Computed values

Calculations on C8H7N3O3S (space group P-1) with r²SCAN+rVV10 yield a formation energy of -0.14 eV per atom.
With DFT-r2SCAN, we obtain for ZnCuPt2 (space group Cmmm) a formation energy of -0.42 eV per atom.
Calculations on Tl2CuPaSe4 (space group P2/m) with r²SCAN+rVV10 yield a formation energy of -0.82 eV per atom.
With r²SCAN+U, we obtain for Ag2NiRhF8 (space group P2/m) a formation energy of -1.70 eV per atom.
Calculations on Ru(NH3)2(NO)Cl3 (space group P21/c) with r²SCAN+rVV10 yield a formation energy of -0.65 eV per atom.
Calculations on Na6O5PCl (space group F-43m) with DFT-r2SCAN yield a formation energy of -2.07 eV per atom.
With DFT-r2SCAN, we obtain for B2 AlSc (space group Pm-3m) a formation energy of -0.47 eV per atom.
Calculations on Co2MgSrGe2 (space group P-3m1) with DFT-r2SCAN yield a formation energy of -0.30 eV per atom.
Calculations on CeHTe (space group P-6m2) with DFT-r2SCAN yield a formation energy of -1.39 eV per atom.
Calculations on SnInFe2O6 (space group P1) with r²SCAN+U yield a formation energy of -1.76 eV per atom.
Calculations on Al2Sr3O5Cl2 (space group P212121) with DFT-r2SCAN yield a formation energy of -3.21 eV per atom.
With DFT-r2SCAN, we obtain for TiPdPtCu (space group I-4m2) a formation energy of -0.69 eV per atom.